Calculated properties

At the rev-vdW-DF2 level, the band of the O-H stretch of weakly hydrogen-bonded OH bonded to Hf and Si (one mode per cell) at the reacting site after the step O-HfCl3* + H2Se → O-HfCl2(SeH)* + HCl (earlier: HfCl4 binds at O-H and loses Cl as HCl) on α-cristobalite SiO2(101) with 4.9 single silanols per nm² (1.6 nm² cell) (remark: such values missed their lab check in r2SCAN+rVV10; the product may have lower forms) shows a vibrational frequency in the harmonic approximation of 3421 cm^-1.

According to r²SCAN molecular dynamics, one impact of a neutral 25 eV Ar atom on hydroxylated monoclinic HfO2(-111), with 2.3 terminal OH and 2.3 bridging OH per nm², after adding 3.1 HF per nm² (at normal incidence onto a 0 K slab, aimed 0.1 Å from the highest Hf, flight line 0.69 Å from F (0.3 Å above the top) and 0.10 Å from Hf (1.6 Å below the top), depth below the top host atom, heights above it negative) (remark: the total energy wasn't well conserved; one trajectory, not a mean) has a ΔPE at 58.3 fs of 8.40 eV, a ΔPE at 96.4 fs of 12.65 eV, a ΔPE at 118.4 fs of 11.20 eV, a ΔPE at 140.4 fs of 10.79 eV, a ΔPE at 181.6 fs of 12.24 eV and a ΔPE at 221.9 fs of 10.03 eV.

According to PBEsol ΔSCF on r²SCAN+rVV10 geometries, a C atom (bonded to H and 2 C; C-C 1.36 to 1.49 Å) of intact adsorbed aniline on Si(111)-2×2 with adatoms plus rest atoms, clean (surface concentration Γ = 0.65 nm⁻²) (remark: not checked against measurements; the real surface's full reconstruction is left out) has a core-level C 1s binding-energy shift (relative to C bonded to H and 2 C in gaseous aniline, 1.39 and 1.40 Å from its heavy neighbours) of -1.50 eV.

At the rev-vdW-DF2//r²SCAN+rVV10 level, the reaction AlCl3(PEt3)2* + 3 H* (on O) → Al vacancy holding 3 H + AlCl3(PEt3)2(g) at a top Al atom (originally bonded to 3 O) on clean α-Al2O3(0001) (surface area of 1.37 nm² per cell) (remark: not checked against measurements; a state may be metastable; crowded by its periodic images) shows a desorption energy of the volatile etch product of 2.42 eV.

At the r²SCAN+rVV10 level, a surface W atom (bonded to H and 10 W; 0.1 Å below the adsorbate-free surface's top heavy atom) beside the adsorbed product of the step Ta(NMe2)5 → Ta(NMe2)4* + NMe2* on bare W(110) (coverage 0.88 per nm²) (remark: the product may have lower forms) shows a W–H bond length of 2.20 Å, a d_min(W–W) of 2.63 Å and a longest W-W bond distance of 3.13 Å.

According to r²SCAN, an In atom (bonded to 5 O; 3.77 Å from the defect) at interstitial H (charge +1; as a hydroxyl; nearest metals Ga at 2.3 Å, In at 2.5 Å, Zn at 2.5 Å, In at 2.8 Å and In at 3.4 Å) in amorphous InGaZnO4 (remark: such values missed their lab check, which had only other elements; a learned potential made the glass; includes a lasting rearrangement of the glass) has a C_Q(¹¹⁵In) of -229 MHz and a ηQ of 0.40.

According to a mean-field microkinetic model on rev-vdW-DF2 (worse than guessing on published processes), thermal ALD of Cu on Cu(111) from Cu(hfac)2, then HCHO (doses: 10 Pa for 2 s then 100 Pa for 10 s, with 5 s purges, hfac: hexafluoroacetylacetonate) (remark: this model missed its lab check; the precursor already loosens a ligand as it lands; the model has no sink for the precursor's carbon, so any that stays limits growth; no growth of Cu, with solid C favoured; that may be false, as this functional puts deposition too far uphill) has a net GPC (Cu, 100 °C) of 0.00 atoms/nm², a net GPC (Cu, 200 °C) of 0.011 atoms/nm², a net GPC (Cu, 300 °C) of 0.00 atoms/nm² and a net GPC (Cu, 400 °C) of 0.00 atoms/nm².